formula  space group  case  method  remark  result
Cl⁻ production by DEA to gas-phase PdCl2 with PdCl as the neutral fragment  -  -  CCSD(T)//ωB97X-D3(BJ)  not checked against measurements  Eth (thermochemical, 0 K) -1.34 eV
α-In2Se3-structured In2S3 single layer  -  at -2% biaxial strain, in a form with sixfold metals and the middle anion moved along a lattice vector, on the polar form's lattice  r2SCAN+rVV10  not checked against measurements  energy measured from that of the polar configuration -84.82 meV per 5-atom cell
amorphous oxide with a metal composition of In:Ga:Zn = 5:1:6  -  In atom (neighbours O at 2.12, 2.15, 2.17 and 2.26 Å; H at 1.85 Å; nearest metal Zn at 3.14 Å; 1.85 Å from the defect) at an O vacancy holding two H (charge 0; as two H on metals; the missing O was bonded to 1 In, 1 Ga and 1 Zn; nearest metals Zn at 1.9 Å, Ga at 1.9 Å, In at 2.3 Å, Zn at 3.4 Å and Zn at 3.5 Å)  DFT (r2SCAN)  not checked against measurements; a learned potential made the glass; with the core hole its sign may differ  initial-state In 1s core-level binding energy shift relative to the In average in the defect-free film 0.38 eV; change in the atom's initial-state In 1s binding energy on introducing the defect 0.02 eV
bare Cu(111)  -  C atom (bonded to 2 H, C and Si) of intact adsorbed Si(nPr)(OMe)3, coverage 0.67 per nm²  RPBE ΔSCF on r2SCAN+rVV10 geometries  its lab check passed, but had no case like this; the hole is probably overscreened in this small cell  binding energy of the C 1s photoemission line (zero at the Fermi level, calibrated using one measured line) 285.05 eV
bilayer of α-In2Se3-type Ga2S3 (fourfold side up) on α-In2Se3-type Ga2S3 (fourfold side down) sliding from AbBcA BaCcB to AbBcA CbAaC stacking  -  sites lettered from the bottom, anions in capitals  r2SCAN+rVV10  this method missed its lab check  domain wall (DW) width (shear type, Frenkel-Kontorova estimate) 3.86 nm
gas-phase reaction AlH2Cl → AlH + HCl  -  -  transition-state theory on ωB97M(2)//PBE0-D3(BJ) with Lindemann falloff  the same calculation in ωB97M-V missed its lab check on main-group rates  log10(k/s⁻¹) at 300 °C and 100 Pa N2 -16.3
MgO  Fm-3m  interstitial Pt, in the growth that favours it most, with chemical potentials relative to the elements of 0 eV for Pt  r2SCAN with HSE06 band edges  a lower state may be missing; the guest may have taken a host atom's site; an unsure finite-size correction; not checked against measurements  defect formation energy at the valence band maximum (q = +4) 3.68 eV
amorphous In-Ga-Zn oxide (In:Ga:Zn = 1:2:1)  -  Zn atom (bonded to 4 O; 3.86 Å from the defect) at an O vacancy holding one H (charge +1; as H on metal; the missing O was bonded to 1 In and 2 Ga; nearest metals Ga at 1.8 Å, In at 1.9 Å, Ga at 2.2 Å, Ga at 3.6 Å and Ga at 3.7 Å)  DFT (r2SCAN)  such values missed their lab check; a learned potential made the glass; includes a lasting rearrangement of the glass  ⁶⁷Zn quadrupole coupling constant (C_Q) 36.9 MHz; η (EFG) 0.29
beta-silicon nitride  -  O substitutional on N adjacent to an O substitutional on N, charge 0, C1 symmetry, local vibrational mode: the only one, an asymmetric Si-O-Si stretch  RPBE at r2SCAN's lattice  the structure may be metastable in r2SCAN; may lie within the host's longitudinal optical band  harm. freq. 1139 cm^-1
Au_5 cluster adsorbed on Rh(111)  -  unreacted with the surface  r2SCAN+rVV10  this method missed its lab check; a larger cell may hold a lower, longer shape; the slab's magnetism may be an artefact  energy of the heaped or upright form less the flat-lying form 0.63 eV
low quartz (silica)  -  Ga substitutional on Si, charge +1, spin 1, about C1 symmetry, nucleus: O with 1 Si at 1.61 Å and 1 Ga at 1.74 Å, 2.86 Å from the atom with the most spin  PBEsol on HSE06 geometries  HSE06, which gave the structure, may spread the hole too far  ¹⁷O A_iso -2.76 MHz; ¹⁷O axial hyperfine parameter b with A∥ = a + 2b 7.08 MHz; ¹⁷O quadrupolar coupling constant CQ -4.60 MHz; N↑ − N↓ in the atom's Voronoi cell 0.177 electrons
hydroxylated monoclinic ZrO2(-111), with 4.5 bridging OH per nm²  -  Zr atom (in C9H17N2Zr; bonded to 2 N and 5 C, and to 2 O of the surface) of the adsorbed product of the step O-H* + ZrCp(NMe2)3 → O-Zr(C5H5)(NMe2)2* + HNMe2, coverage 0.75 per nm²  PBEsol ΔSCF on r2SCAN+rVV10 geometries  its lab check passed, but had no case like this; its calibration, in a metal, may not carry over; the product may have lower forms; less sure for a transition metal in a compound  Zr 3d5/2 core-level binding energy (CLBE, from the surface's pre-adsorption vacuum level, aligned to one measured peak) 185.42 eV
Si at the Rh(111)/α-Al2O3(0001) coincidence interface with Al-terminated α-Al2O3  -  substituting on the most open Rh site, one solute atom per 0.75 nm², matched at 3:1 surface cells, rotated by 30°, Al2O3 strained by -2.2% and -2.2%  DFT (r2SCAN)  not checked against measurements; an idealized interface, with no sites tried inside the Al2O3; the cell's two interfaces act on each other across the thin layer; the host has moments that may be an artifact  dopant or impurity segregation energy, bulk Rh substitutional site as zero (negative if trapped) -0.21 eV
3R-MoS2  R3m  Te on S's site, on the 3a site with 3 Mo neighbours at a mean 2.40 Å, in the growth that favours it most, with chemical potentials relative to the elements of -0.35 eV for Te and -1.38 eV for S  r2SCAN+rVV10 with HSE06 band edges  not converged with the cell's size; not checked against measurements  defect formation energy at the valence band maximum (q = 0) 0.22 eV; formation energy ΔEf with the Fermi level at the center of the bandgap 0.22 eV
gaseous Ti(NMe2)3(acac)  -  acac: acetylacetonato  PBE0-D3(BJ)  -  shortest Ti-N bond in the coordination sphere of the central atom 1.881 Å; largest Ti-N separation between central Ti and a ligand N 1.921 Å; shortest Ti-O bond in the coordination sphere of the central atom 2.045 Å; largest Ti-O separation between central Ti and a ligand O 2.104 Å; intrinsic atomic orbital (IAO) charge of the central Ti atom 1.37 e; q_Bader(Ti), central atom 2.18 e
gaseous GaMe(OH2)  -  name: aqua(methyl)gallium  ωB97M-V without VV10//ωB97X-D3(BJ)  -  permanent dipole moment (PDM) 3.01 D